First-principles data

intermetallic Al₃Zr (space group No. 139), D0_23 structure, 0.2 at.% excess Zr by PBEsol + transition-state theory with r²SCAN vibrations (remark: the same calculation in r2SCAN missed its lab check on diffusion in compounds; may not be converged with the cell's size; a lower path may exist) => Arrhenius activation energy at 300 °C of the net-transport (not tracer) diffusivity of whole formula units (along c) 3.36 eV, log10 of the net-transport (not tracer) diffusivity of whole formula units in cm²/s at 100 °C (along c) -47.9, log10 of the net-transport (not tracer) diffusivity of whole formula units in cm²/s at 300 °C (along c) -32.1, log10 of the net-transport (not tracer) diffusivity of whole formula units in cm²/s at 400 °C (along c) -27.7
intermetallic Al₃Sc (space group No. 221), stoichiometric composition by PBEsol + transition-state theory with r²SCAN vibrations (remark: the same calculation in r2SCAN missed its lab check on diffusion in compounds; a lower path may exist) => Arrhenius activation energy at 300 °C of the net-transport (not tracer) diffusivity of whole formula units 3.97 eV, log10 of the net-transport (not tracer) diffusivity of whole formula units in cm²/s at 100 °C -52.4, log10 of the net-transport (not tracer) diffusivity of whole formula units in cm²/s at 300 °C -33.7, log10 of the net-transport (not tracer) diffusivity of whole formula units in cm²/s at 400 °C -28.5
NiSi (space group Pnma), 0.2 at.% excess Si by r²SCAN + transition-state theory with r²SCAN vibrations (remark: this method missed its lab check on diffusion in compounds; a lower path may exist) => Arrhenius activation energy at 300 °C of the net-transport (not tracer) diffusivity of whole formula units (along c) 2.77 eV, log10 of the net-transport (not tracer) diffusivity of whole formula units in cm²/s at 100 °C (along c) -38.4, log10 of the net-transport (not tracer) diffusivity of whole formula units in cm²/s at 300 °C (along c) -25.4, log10 of the net-transport (not tracer) diffusivity of whole formula units in cm²/s at 400 °C (along c) -21.8, prefactor of the net-transport (not tracer) diffusivity of whole formula units (along c) 0.09 cm²/s, activation volume of the net-transport (not tracer) diffusivity of whole formula units (along c) 0.40 atomic volumes
platinum silicide (Pt₂Si) (space group No. 139), Si-rich by 0.2 at.% by PBEsol + transition-state theory with r²SCAN vibrations (remark: the same calculation in r2SCAN missed its lab check on diffusion in compounds; a lower path may exist) => Arrhenius activation energy at 300 °C of the net-transport (not tracer) diffusivity of whole formula units (in the basal plane) 1.68 eV, log10 of the net-transport (not tracer) diffusivity of whole formula units in cm²/s at 100 °C (in the basal plane) -26.2, log10 of the net-transport (not tracer) diffusivity of whole formula units in cm²/s at 300 °C (in the basal plane) -18.3, log10 of the net-transport (not tracer) diffusivity of whole formula units in cm²/s at 400 °C (in the basal plane) -16.1
Al2Ti (space group Cmmm), 0.2 at.% excess Ti, with the a axis shorter than b by r²SCAN + transition-state theory with r²SCAN vibrations (remark: this method missed its lab check on diffusion in compounds; uses lower magnetic states in which it wasn't relaxed; a lower path may exist) => Arrhenius activation energy at 300 °C of the net-transport (not tracer) diffusivity of whole formula units (along b) 3.27 eV, log10 of the net-transport (not tracer) diffusivity of whole formula units in cm²/s at 100 °C (along b) -47.2, log10 of the net-transport (not tracer) diffusivity of whole formula units in cm²/s at 300 °C (along b) -31.7, log10 of the net-transport (not tracer) diffusivity of whole formula units in cm²/s at 400 °C (along b) -27.5, prefactor of the net-transport (not tracer) diffusivity of whole formula units (along b) 0.001 cm²/s, activation volume of the net-transport (not tracer) diffusivity of whole formula units (along b) 0.86 atomic volumes
intermetallic Mo₃Al (space group No. 223), Mo-rich by 0.2 at.% by PBEsol + transition-state theory with r²SCAN vibrations (remark: the same calculation in r2SCAN missed its lab check on diffusion in compounds; a lower path may exist) => Arrhenius activation energy at 300 °C of the net-transport (not tracer) diffusivity of whole formula units 5.94 eV, log10 of the net-transport (not tracer) diffusivity of whole formula units in cm²/s at 100 °C -81.0, log10 of the net-transport (not tracer) diffusivity of whole formula units in cm²/s at 300 °C -53.2, log10 of the net-transport (not tracer) diffusivity of whole formula units in cm²/s at 400 °C -45.4
RhSi (space group P213), stoichiometric crystal by PBEsol + transition-state theory with r²SCAN vibrations (remark: the same calculation in r2SCAN missed its lab check on diffusion in compounds; a lower path may exist) => Arrhenius activation energy at 300 °C of the net-transport (not tracer) diffusivity of whole formula units 3.75 eV, log10 of the net-transport (not tracer) diffusivity of whole formula units in cm²/s at 100 °C -50.3, log10 of the net-transport (not tracer) diffusivity of whole formula units in cm²/s at 300 °C -32.6, log10 of the net-transport (not tracer) diffusivity of whole formula units in cm²/s at 400 °C -27.7
ZrAl (space group Cmcm), 0.2 at.% excess Zr by PBEsol + transition-state theory with r²SCAN vibrations (remark: the same calculation in r2SCAN missed its lab check on diffusion in compounds; a lower path may exist) => Arrhenius activation energy at 300 °C of the net-transport (not tracer) diffusivity of whole formula units (along b) 3.83 eV, log10 of the net-transport (not tracer) diffusivity of whole formula units in cm²/s at 100 °C (along b) -53.4, log10 of the net-transport (not tracer) diffusivity of whole formula units in cm²/s at 300 °C (along b) -35.4, log10 of the net-transport (not tracer) diffusivity of whole formula units in cm²/s at 400 °C (along b) -30.4
intermetallic Re₂Al (space group No. 139), Re-rich by 0.2 at.% by r²SCAN + transition-state theory with r²SCAN vibrations (remark: this method missed its lab check on diffusion in compounds; a lower path may exist) => Arrhenius activation energy at 300 °C of the net-transport (not tracer) diffusivity of whole formula units (in the basal plane) 5.20 eV, log10 of the net-transport (not tracer) diffusivity of whole formula units in cm²/s at 100 °C (in the basal plane) -72.4, log10 of the net-transport (not tracer) diffusivity of whole formula units in cm²/s at 300 °C (in the basal plane) -47.9, log10 of the net-transport (not tracer) diffusivity of whole formula units in cm²/s at 400 °C (in the basal plane) -41.1, prefactor of the net-transport (not tracer) diffusivity of whole formula units (in the basal plane) 0.007 cm²/s, activation volume of the net-transport (not tracer) diffusivity of whole formula units (in the basal plane) 1.22 atomic volumes
palladium silicide (PdSi) (space group No. 62), stoichiometric composition by RPBE + transition-state theory with r²SCAN vibrations (remark: the same calculation in r2SCAN missed its lab check on diffusion in compounds; a lower path may exist) => Arrhenius activation energy at 300 °C of the net-transport (not tracer) diffusivity of whole formula units (along a) 2.18 eV, log10 of the net-transport (not tracer) diffusivity of whole formula units in cm²/s at 100 °C (along a) -31.1, log10 of the net-transport (not tracer) diffusivity of whole formula units in cm²/s at 300 °C (along a) -20.8, log10 of the net-transport (not tracer) diffusivity of whole formula units in cm²/s at 400 °C (along a) -17.9
tantalum silicide (Ta₂Si) (space group No. 140), stoichiometric composition by PBEsol + transition-state theory with r²SCAN vibrations (remark: the same calculation in r2SCAN missed its lab check on diffusion in compounds; a lower path may exist) => Arrhenius activation energy at 300 °C of the net-transport (not tracer) diffusivity of whole formula units (in the basal plane) 6.51 eV, log10 of the net-transport (not tracer) diffusivity of whole formula units in cm²/s at 100 °C (in the basal plane) -86.6, log10 of the net-transport (not tracer) diffusivity of whole formula units in cm²/s at 300 °C (in the basal plane) -55.9, log10 of the net-transport (not tracer) diffusivity of whole formula units in cm²/s at 400 °C (in the basal plane) -47.4
zirconium silicide (ZrSi) (space group No. 63), Si-rich by 0.2 at.% by PBEsol + transition-state theory with r²SCAN vibrations (remark: the same calculation in r2SCAN missed its lab check on diffusion in compounds; a lower path may exist) => Arrhenius activation energy at 300 °C of the net-transport (not tracer) diffusivity of whole formula units (along a) 4.42 eV, log10 of the net-transport (not tracer) diffusivity of whole formula units in cm²/s at 100 °C (along a) -61.0, log10 of the net-transport (not tracer) diffusivity of whole formula units in cm²/s at 300 °C (along a) -40.2, log10 of the net-transport (not tracer) diffusivity of whole formula units in cm²/s at 400 °C (along a) -34.4
ruthenium silicide (RuSi) (space group No. 221), stoichiometric composition by PBEsol + transition-state theory with r²SCAN vibrations (remark: the same calculation in r2SCAN missed its lab check on diffusion in compounds; a lower path may exist) => Arrhenius activation energy at 300 °C of the net-transport (not tracer) diffusivity of whole formula units 4.31 eV, log10 of the net-transport (not tracer) diffusivity of whole formula units in cm²/s at 100 °C -56.9, log10 of the net-transport (not tracer) diffusivity of whole formula units in cm²/s at 300 °C -36.6, log10 of the net-transport (not tracer) diffusivity of whole formula units in cm²/s at 400 °C -31.0
lutetium silicide (LuSi) (space group No. 63), Si-rich by 0.2 at.% by PBEsol + transition-state theory with r²SCAN vibrations (remark: the same calculation in r2SCAN missed its lab check on diffusion in compounds; a lower path may exist) => Arrhenius activation energy at 300 °C of the net-transport (not tracer) diffusivity of whole formula units (along c) 2.90 eV, log10 of the net-transport (not tracer) diffusivity of whole formula units in cm²/s at 100 °C (along c) -42.0, log10 of the net-transport (not tracer) diffusivity of whole formula units in cm²/s at 300 °C (along c) -28.2, log10 of the net-transport (not tracer) diffusivity of whole formula units in cm²/s at 400 °C (along c) -24.5
titanium silicide (TiSi) (space group No. 62), Ti-rich by 0.2 at.% by RPBE + transition-state theory with r²SCAN vibrations (remark: the same calculation in r2SCAN missed its lab check on diffusion in compounds; leaves out a mechanism that could be faster; a lower path may exist) => Arrhenius activation energy at 300 °C of the net-transport (not tracer) diffusivity of whole formula units (along c) 3.21 eV, log10 of the net-transport (not tracer) diffusivity of whole formula units in cm²/s at 100 °C (along c) -45.6, log10 of the net-transport (not tracer) diffusivity of whole formula units in cm²/s at 300 °C (along c) -30.4, log10 of the net-transport (not tracer) diffusivity of whole formula units in cm²/s at 400 °C (along c) -26.2
osmium silicide (OsSi) (space group No. 221), Si-rich by 0.2 at.% by PBEsol + transition-state theory with r²SCAN vibrations (remark: the same calculation in r2SCAN missed its lab check on diffusion in compounds; a lower path may exist) => Arrhenius activation energy at 300 °C of the net-transport (not tracer) diffusivity of whole formula units 4.39 eV, log10 of the net-transport (not tracer) diffusivity of whole formula units in cm²/s at 100 °C -59.2, log10 of the net-transport (not tracer) diffusivity of whole formula units in cm²/s at 300 °C -38.0, log10 of the net-transport (not tracer) diffusivity of whole formula units in cm²/s at 400 °C -32.8